{"compound": "CuLi4NBrCl", "space_group": "No. 44", "method": "optPBE-vdW", "calculated band-gap energy [eV]": 1.2}